Simulation summary

SrRu2O6 in P-31m, (11-20) surface, 10.5 Å film | optB86b-vdW | WF 5.20 eV
Ta6Nb5 in C2/m, neutral V_Nb (next to 3 Nb and 5 Ta), 33-atom supercell, Ta-rich conditions | r2SCAN+SOC (remark: doubtful: it includes the strain energy of another functional's geometry) | energy of formation 3.10 eV
Ti2TaSi6 in C222 | hybrid DFT (HSE06) | mean atomic volume 14.0 A^3/atom
Sc2O in I41/amd, (110)-oriented surface, film thickness 10.8 Å | MACE-MPA-0 (machine-learned potential) | surface formation energy 1.47 J m⁻²
YCu7O12 in Im-3, neutral V_Cu (6-fold site), 40-atom supercell, referenced to the pure elements | MACE-MPA-0 (machine-learned potential) | energy of formation 3.22 eV
vanadium nitride in I41md, Pb_V, 1 out of 18 | DFT-PBEsol (remark: doubtful: the moment doesn't fit the electron count, so bands are partly filled on this k-mesh) | M_tot per cell 0.625 μB | maximum local spin moment 0.163 μB
Co2Ge3O8 in C2/m | PBEsol+DMFT | maximum long-time d-shell magnetic moment in the paramagnetic phase 2.911 μB | largest unscreened (instantaneous) d-shell local moment 2.929 μB
Ti3Pd5 in P4/mmm, Cd_Pd (next to 2 Pd and 8 Ti), 1 out of 20 | DFT (r2SCAN) | unit cell dimension a 3.286 angstrom | c-axis length 11.50 angstrom | average distance from the impurity site to the 10 nearest atoms 2.844 angstrom | ΔV_atom/V_atom 1.081 %
IrFe4Ru4 in I4/mmm | DFT (r2SCAN) (remark: doubtful) | ΔE_f 0.12 eV/atom
TiTa4W5 in P4/mmm, (110)-oriented surface, film thickness 9.0 Å | PET-MAD-S 1.6 (machine-learned potential) | surface formation energy 2.98 J m⁻²
Rh3Cu in I4/mmm, Ag substituting for Cu, 10% Ag | DFT (r2SCAN) | unit cell dimension a 3.761 angstrom | c-axis length 15.17 angstrom | average distance from the impurity site to the 12 nearest atoms 2.717 angstrom | ΔV_atom/V_atom 0.956 %
β′-molybdenum trioxide, Lu_Mo (site 1 of 2), 1 out of 8 | DFT-PBEsol (remark: doubtful: the cell isn't fully relaxed) | energy of substitution 2.44 eV
In2SbSe in P4/mmm, (110)-oriented surface, film thickness 11.9 Å | DFT (r2SCAN) | WF 4.41 eV
BaPdZnAl in R3m, (11-20)-oriented surface, film thickness 4.4 Å | WC | electronic DOS in a window of about ±0.2 eV centered on the Fermi energy 0.739 states/eV per atom
PtNi5Al6 in Cmmm, neutral V_Ni (site 3 of 3), supercell size: 36 atoms | hybrid DFT (HSE06) | electronic DOS in a window of about ±0.4 eV centered on the Fermi energy 0.296 states/eV per atom
Ba2Sn3S8 in C2/m | hybrid DFT (HSE06) | computed largest spacing between adjacent energy levels near the Fermi level 1.955 eV | computed E_gap (HOMO-LUMO) 1.955 eV
cadmium oxide in P63mc, neutral V_O (site 1 of 2), 32-atom supercell, O-rich conditions | hybrid DFT (HSE06) (remark: doubtful: it includes the strain energy of another functional's geometry) | energy of formation 2.52 eV
Zr3TaCr8 in Cm | PBEsol+DMFT | maximum long-time d-shell magnetic moment in the paramagnetic phase 0.207 μB | largest unscreened (instantaneous) d-shell local moment 2.076 μB
AuInTe2 in I-42m, (001)-oriented surface, film thickness 6.9 Å | hybrid DFT (HSE06) | computed minimum direct band gap 2.459 eV
Ba3SiO in Pnma | r2SCAN+rVV10 | mean atomic volume 30.4 A^3/atom
GdCuO2 in R-3m, (11-20) surface, 3.6 Å film | HISS | computed electronic band gap 4.06 eV
Sc4Pd2Ag in R-3m, (0001)-oriented surface, film thickness 22.2 Å | DFT-PBEsol | surface formation energy 1.11 J m⁻²
W3Mo in P4/mmm, neutral Mo_W (next to 4 Mo and 4 W), supercell size: 32 atoms | DFT (r2SCAN) | avg. 1NN radial relaxation around the defect (+ outward, − inward) -0.002 angstrom | largest displacement of a host atom 0.002 angstrom
double perovskite La2NiPtO6, (010)-oriented surface, film thickness 11.3 Å | DFT (r2SCAN) | net magnetic moment μ 0.10 μB/atom
LaCu3Ge2 in P63/mmc | MACE-MPA-0 (machine-learned potential) | mean atomic volume 17.6 A^3/atom
Sb2OSSe in C2/m, 2D form, 1 monolayer | DFT (LDA) | electron affinity χ 3.61 eV
LaAuZnAs2 in P3m1, Cd_Zn, 1 out of 9 | DFT-PBEsol | electronic DOS in a window of about ±0.4 eV centered on the Fermi energy 0.111 states/eV per atom
InGa3Al4N8 in P3m1, Zn_Al (site 4 of 4), 1 out of 12 | MS0 (remark: doubtful: it includes the strain energy of another functional's geometry) | energy of substitution 4.67 eV
Sc2HfInC in P4/mmm, neutral In-on-Sc antisite, 30-atom cell, from the pure elements | DFT-PBEsol | energy of formation 2.39 eV
NbVO5 in P21/m | DFT-PBEsol | ΔE_f -2.50 eV/atom
NaPSe3 in C2/m, (010)-oriented surface, film thickness 11.5 Å | GAM (remark: doubtful: it includes the strain energy of another functional's geometry) | surface formation energy 0.17 J m⁻²
Y2Rh3PdIn2 in P3m1, neutral Y-on-In antisite (next to 6 Rh), 32-atom cell, from the pure elements | DFT-PBEsol | energy of formation -0.37 eV